Task: estimate the r2SCAN result for HgIn4As4Te (R3m).
Answer: enthalpy of formation -0.34 eV per atom